DFT results

Calculations on the band of the antisymmetric C-H stretch of CH3 bonded to C (12 modes per cell) at the reacting site after the step O-H* + Hf(OiPr)4 → O-Hf(OiPr)3* + iPrOH on α-cristobalite SiO2(101) with a single-silanol density of 4.9 nm⁻² (1.6 nm² cell) with r²SCAN+rVV10 (remark: such values missed their lab check in r2SCAN+rVV10; the product may have lower forms) yield a minimum harmonic wavenumber among the band's modes of 3084 1/cm and a harmonic wavenumber of the highest mode in the band of 3117 1/cm.